| Crystal | Space group | Case | Method | Result |
|---|---|---|---|---|
| ordered Ga0.5Al0.5Sb | #8 | - | MACE-MPA-0+D3(BJ) (machine-learned potential) | elastic Debye temperature 249.8 K |
| W3MoSe6Te2 | P3m1 | -1.5% biaxial strain in the (0001) plane | GLLB-SC | hole mass (harmonic mean over directions) 1.214 m_e |